{"compound": "grain-boundary diffusion of Mg in the fcc Cu Σ5 (001) twist boundary", "method": "r²SCAN", "remark": "this method missed its lab check; may depend on the cell's width", "migration barrier of the pair of substitutional Mg and a vacancy on Cu sites (along [310]) [eV]": 0.62, "migration barrier of the pair of substitutional Mg and a vacancy on Cu sites (along [-130]) [eV]": 0.85}